First-principles data

With MACE-MPA-0 (machine-learned potential), we obtain for Ca4Hf3O10 [I4/mmm] (remark: without LO-TO splitting) a highest phonon wavenumber at q = 0 (without LO–TO splitting) of 812 cm-1. With EAM (force field), we obtain for FePtCuNi2 [Cm] (R3m order with 20% unlike pairs) a relative energy vs. the Pm ordering with 47% heteroatomic pairs of 1.488 meV per atom.